Simulation summary

ZnMgLa$_2$S$_5$ (Cmc2$_1$) | r2SCAN meta-GGA | rms displacement at 298 K (Zn, a): 0.090 Å | rms displacement at 298 K (Zn, b): 0.122 Å | rms displacement at 298 K (Zn, c): 0.095 Å | rms displacement at 298 K (S, a): 0.086 Å | rms displacement at 298 K (S, b): 0.089 Å | rms displacement at 298 K (S, c): 0.090 Å
RuTe$_2$ (Pa$\bar{3}$) | r2SCAN meta-GGA | static dielectric constant: 24.2
Y2NBr2Cl (C2/m) | r²SCAN+rVV10 | mean phonon frequency (Y): 171 cm-1 | mean phonon frequency (N): 468 cm-1 | mean phonon frequency (Br): 117 cm-1 | mean phonon frequency (Cl): 189 cm-1
CuSr$_2$O$_2$F$_2$ (I4/mmm), T/K = 300 | r2SCAN meta-GGA | frequency below which heat is carried in 100 nm grains (50%): 107 cm-1 | frequency below which heat is carried in 100 nm grains (90%): 277 cm-1
YSbF$_8$ (P2$_1$/m) | r2SCAN meta-GGA | rms displacement at 298 K (F, a): 0.124 Å | rms displacement at 298 K (F, b): 0.132 Å | rms displacement at 298 K (F, c): 0.124 Å
BiAlCdTe (R3m) | r²SCAN and r²SCAN+rVV10 | highest polar longitudinal frequency: 312 cm-1
AgMg$_3$C$_4$O$_{12}$ (C2) | r²SCAN and HSE06 | electronic permittivity: 3.76 | ionic permittivity: 4.55 | refractive index: 1.94 | birefringence: 0.503 | reflectance below the gap: 0.102 | electronic polarisability: 23.1 Å³ per formula unit
CoVB$_3$ (Cmcm) | r2SCAN meta-GGA | highest phonon frequency: 956 cm-1 | mean phonon frequency: 501 cm-1 | Debye temperature of the mean phonon frequency: 960 K | widest phonon gap: 79 cm-1 | zero point energy: 93.1 meV/atom | isochoric specific heat at 298 K: 0.553 J/(g K)